Simulation summary

## Ruddlesden-Popper ZrBa2O4
r²SCAN results
remark: no self-trapped carrier was found
stabilization energy due to electron self-trapping: 0.00 eV
small electron polaron binding energy on a metal or metalloid site: 0.00 eV

## Ga2Sr3O6 (I4/mmm)
r²SCAN results
remark: no self-trapped carrier was found
stabilization energy due to electron self-trapping: 0.00 eV

## Ba4Ta2O9 (P321)
r²SCAN results
stabilization energy due to electron self-trapping: 0.48 eV
self-trapped electron level depth: 1.68 eV
depth of the self-trapped electron level on Ta: 1.68 eV

## Bi2BaO6 (P-31m)
r²SCAN results
remark: no self-trapped carrier was found
stabilization energy due to electron self-trapping: 0.00 eV

## SnNbO4 (Cm)
r²SCAN results
remark: no self-trapped carrier was found
stabilization energy due to electron self-trapping: 0.00 eV

## Ba2SrTeO6 (Fm-3m)
r²SCAN results
stabilization energy due to electron self-trapping: 0.70 eV
self-trapped electron level depth: 2.29 eV
small electron polaron binding energy on a metal or metalloid site: 0.70 eV

## W2Ba3O9 (R-3c)
r²SCAN results
stabilization energy due to electron self-trapping: 0.74 eV
self-trapped electron level depth: 1.97 eV

## TiV2O7 (Pa-3)
r²SCAN results
remark: no self-trapped carrier was found
stabilization energy due to electron self-trapping: 0.00 eV
small electron polaron binding energy on a metal or metalloid site: 0.00 eV

## Mg2CdWO6 (P-1)
r²SCAN results
stabilization energy due to electron self-trapping: 0.66 eV
self-trapped electron level depth: 1.72 eV
small electron polaron binding energy on a metal or metalloid site: 0.66 eV

## PbO (P4/nmm)
r2SCAN+rVV10 results
remark: no self-trapped carrier was found
stabilization energy due to electron self-trapping: 0.00 eV
small electron polaron binding energy on a metal or metalloid site: 0.00 eV

## Ga2Te5 (I4/m)
r2SCAN+rVV10 results
remark: no self-trapped carrier was found
stabilization energy due to electron self-trapping: 0.00 eV
small electron polaron binding energy on a metal or metalloid site: 0.00 eV

## LN-type TiZnO3
r²SCAN results
stabilization energy due to electron self-trapping: 0.45 eV
self-trapped electron level depth: 1.20 eV
small electron polaron binding energy on a metal or metalloid site: 0.45 eV

## kyawthuite (BiSbO4)
r²SCAN results
remark: no self-trapped carrier was found
stabilization energy due to electron self-trapping: 0.00 eV

## ordered Sr0.5Ca0.5TiO3 (Cmcm)
r²SCAN results
remark: no self-trapped carrier was found
stabilization energy due to electron self-trapping: 0.00 eV
small electron polaron binding energy on a metal or metalloid site: 0.00 eV

## cubic pyrochlore Nb2Cd2O7
r²SCAN results
remark: no self-trapped carrier was found
stabilization energy due to electron self-trapping: 0.00 eV

## gamma-Mg2GeO4
r²SCAN results
remark: no self-trapped carrier was found
stabilization energy due to electron self-trapping: 0.00 eV

## Ti3GeO8 (P2/m)
r²SCAN results
stabilization energy due to electron self-trapping: 0.07 eV
self-trapped electron level depth: 0.68 eV
depth of the self-trapped electron level on Ti: 0.68 eV

## Ga2Ge2O7 (P21/c)
r²SCAN results
remark: no self-trapped carrier was found
stabilization energy due to electron self-trapping: 0.00 eV

## AgSbSO2F6 (P21/c)
r²SCAN results
stabilization energy due to electron self-trapping: 1.10 eV
self-trapped electron level depth: 2.22 eV

## KPb2(CO3)2F (P63/mmc)
r2SCAN+rVV10 results
stabilization energy due to electron self-trapping: 0.30 eV
self-trapped electron level depth: 1.68 eV

## LaTaO4 (Cmc21)
r²SCAN results
remark: no self-trapped carrier was found
stabilization energy due to electron self-trapping: 0.00 eV

## Ti2PbO6 (C2/m)
r²SCAN results
remark: no self-trapped carrier was found
stabilization energy due to electron self-trapping: 0.00 eV

## cubic perovskite SnSrO3
r²SCAN results
remark: no self-trapped carrier was found
stabilization energy due to electron self-trapping: 0.00 eV

## Sn3Ca2O8 (C2/m)
r²SCAN results
remark: no self-trapped carrier was found
stabilization energy due to electron self-trapping: 0.00 eV